ScAsTe [No. 62] by DFT-r2SCAN → conduction-band density-of-states effective mass 0.71 m_0, conduction band effective density of states Nc at 300 K 1.5e+19 per cm³, CB1–CB2 separation 0.00 eV, effective hole mass 0.39 m_0, hole DOS effective mass 1.1 m_0, effective DOS Nv (T = 300 K) 3e+19 per cm³
Ni₆OF₁₁ [No. 8] by r2SCAN+U → conduction-band density-of-states effective mass 21 m_0, conduction band effective density of states Nc at 300 K 2.4e+21 per cm³, separation between the lowest conduction band and the next one of the same spin 2.70 eV, effective hole mass 5.5 m_0, hole DOS effective mass 5.6 m_0, effective DOS Nv (T = 300 K) 3.4e+20 per cm³
C₈H₁₀Br₂CdN₆O₂ [No. 2] by r2SCAN+rVV10 → conduction-band density-of-states effective mass 7.2 m_0, conduction band effective density of states Nc at 300 K 4.8e+20 per cm³, CB1–CB2 separation 0.01 eV, effective hole mass 9.0 m_0, hole DOS effective mass 7.8 m_0, effective DOS Nv (T = 300 K) 5.5e+20 per cm³
Cs₂NaV₃F₁₂ [No. 148] by r2SCAN+U → conduction-band density-of-states effective mass 20 m_0, conduction band effective density of states Nc at 300 K 2.2e+21 per cm³, separation between the lowest conduction band and the next one of the same spin 0.01 eV, ΔE from CBM to opposite-spin CBM 1.22 eV, hole DOS effective mass 26 m_0, effective DOS Nv (T = 300 K) 3.3e+21 per cm³
C₁₀H₁₂F₆FeN₄O₆S₂ [No. 2] by r2SCAN+rVV10 → conduction-band density-of-states effective mass 14 m_0, conduction band effective density of states Nc at 300 K 1.4e+21 per cm³, separation between the lowest conduction band and the next one of the same spin 0.02 eV, ΔE from CBM to opposite-spin CBM 2.09 eV, hole DOS effective mass 13 m_0, effective DOS Nv (T = 300 K) 1.2e+21 per cm³
In₂SiTe₆ [No. 15] by r2SCAN+rVV10 → conduction-band density-of-states effective mass 1.5 m_0, conduction band effective density of states Nc at 300 K 4.5e+19 per cm³, CB1–CB2 separation 0.11 eV, effective hole mass 1.2 m_0, hole DOS effective mass 2.1 m_0, effective DOS Nv (T = 300 K) 7.5e+19 per cm³
FrTaF₆ [No. 148] by DFT-r2SCAN → conduction-band density-of-states effective mass 25 m_0, conduction band effective density of states Nc at 300 K 3.2e+21 per cm³, CB1–CB2 separation 0.00 eV, effective hole mass 18 m_0, hole DOS effective mass 39 m_0, effective DOS Nv (T = 300 K) 6e+21 per cm³
KF₃ [No. 19] by DFT-r2SCAN → conduction-band density-of-states effective mass 39 m_0, conduction band effective density of states Nc at 300 K 6.1e+21 per cm³, CB1–CB2 separation 0.00 eV, effective hole mass 17 m_0, hole DOS effective mass 11 m_0, effective DOS Nv (T = 300 K) 9.7e+20 per cm³
C₃₄H₃₂N₄O₈Zn₂ [No. 2] by r2SCAN+rVV10 → conduction-band density-of-states effective mass 16 m_0, conduction band effective density of states Nc at 300 K 1.6e+21 per cm³, CB1–CB2 separation 0.17 eV, effective hole mass 42 m_0, in-plane hole effective mass m*h,∥ 32 m_0, hole DOS effective mass 18 m_0
SrZnAsCl [R-3m] by r2SCAN+rVV10 → conduction-band density-of-states effective mass 0.47 m_0, conduction band effective density of states Nc at 300 K 8.2e+18 per cm³, CB1–CB2 separation 1.03 eV, effective hole mass 0.79 m_0, hole DOS effective mass 2.1 m_0, effective DOS Nv (T = 300 K) 7.7e+19 per cm³
Rb2CeSnS4 [P2/m] by r2SCAN+rVV10 → conduction-band density-of-states effective mass 25 m_0, conduction band effective density of states Nc at 300 K 3.1e+21 per cm³, CB1–CB2 separation 0.00 eV, effective hole mass 1.2 m_0, hole DOS effective mass 2.1 m_0, effective DOS Nv (T = 300 K) 7.8e+19 per cm³
BeSnAsP [No. 9] by DFT-r2SCAN → conduction-band density-of-states effective mass 0.73 m_0, conduction band effective density of states Nc at 300 K 1.6e+19 per cm³, CB1–CB2 separation 0.09 eV, effective hole mass 0.32 m_0, hole DOS effective mass 0.53 m_0, effective DOS Nv (T = 300 K) 9.6e+18 per cm³
BaMgNiH₄ [No. 198] by DFT-r2SCAN → conduction-band density-of-states effective mass 3.9 m_0, conduction band effective density of states Nc at 300 K 1.9e+20 per cm³, CB1–CB2 separation 0.00 eV, effective hole mass 3.1 m_0, hole DOS effective mass 9.3 m_0, effective DOS Nv (T = 300 K) 7.1e+20 per cm³
rocksalt SrS by r2SCAN+rVV10 → conduction-band density-of-states effective mass 1.0 m_0, conduction band effective density of states Nc at 300 K 2.6e+19 per cm³, CB1–CB2 separation 3.81 eV, effective hole mass 0.93 m_0, hole DOS effective mass 2.1 m_0, effective DOS Nv (T = 300 K) 7.5e+19 per cm³
K₂ScAlO₄ [No. 82] by DFT-r2SCAN → conduction-band density-of-states effective mass 0.49 m_0, conduction band effective density of states Nc at 300 K 8.5e+18 per cm³, CB1–CB2 separation 1.85 eV, effective hole mass 3.5 m_0, hole DOS effective mass 5.2 m_0, effective DOS Nv (T = 300 K) 3e+20 per cm³
NaAg₂GaF₆ [No. 14] by DFT-r2SCAN → conduction-band density-of-states effective mass 0.50 m_0, conduction band effective density of states Nc at 300 K 8.7e+18 per cm³, CB1–CB2 separation 2.42 eV, effective hole mass 23 m_0, hole DOS effective mass 18 m_0, effective DOS Nv (T = 300 K) 1.9e+21 per cm³